Compound & Symmetry & Functional & net magnetic moment μ [μB per atom] \\
\hline
cubic Laves phase Be$_{2}$Cu & - & DFT (r2SCAN) & 0.00 \\
(COS)(CO2)5 & Pc & r²SCAN+rVV10 & 0.00 \\
Ba$_{3}$As$_{2}$O$_{8}$ & R$\bar{3}$m & hybrid DFT (HSE06) & 0.00 \\
TiLaSbO$_{6}$ & P$\bar{1}$ & HSEsol & 0.00 \\
Cd$_{3}$V$_{14}$C$_{7}$ & P$\bar{3}$m1 & DFT (r2SCAN) & 0.00 \\
W$_{2}$B & I4/mcm & DFT (r2SCAN) & 0.00 \\
CuLuSe$_{2}$ & Pnma & DFT (r2SCAN) & 0.00 \\
Zr$_{6}$Mg$_{2}$N$_{9}$ & C2 & DFT (r2SCAN) & 0.00 \\
Cd$_{15}$Hg$_{11}$Te$_{20}$Se$_{6}$ & R3m & r²SCAN+rVV10 & 0.00 \\
Ca$_{2}$SrGeS$_{4}$ & P3m1 & DFT (r2SCAN) & 0.00 \\
LaPO$_{4}$ & P2$_{1}$/c & DFT (r2SCAN) & 0.00 \\
Al7Te8I3Cl2 & P1 & r²SCAN+D4 & 0.00 \\